Simulation summary

Task: estimate the DFT-PBEsol result for lead at the sodium position (Pb_Na) in rhombohedral TlNaF2 [No. 166] (1-in-7 replacement) (remark: doubtful).
Answer: change in volume per atom 3.803 %

Q: What does DFT-PBE give for P substituting for C in TiCrC2 [R-3m] (1 in 14) (remark: doubtful)?
A: The change in volume per atom is 3.971 %.